r2SCAN+rVV10 with independent particles and HSE06's gap, at 589 nm gives BaS₂ [C2/c] a Δn at 589 nm (for hν < direct Eg) of 0.418 and a refractive index at 589 nm (for photon energies below the direct gap) of 2.28.

r2SCAN+rVV10 with independent particles and HSE06's gap, at 589 nm predicts that rutile SnO2 [P42/mnm] has a Δn at 589 nm (for hν < direct Eg) of 0.074 and a refractive index at 589 nm (for photon energies below the direct gap) of 1.97.